r²SCAN gives Cr3IrB3 (space group Cmcm) a volume of 10 A^3/atom. r²SCAN gives Nb12RhAu3 (space group Pmmm) a volume of 18 A^3/atom.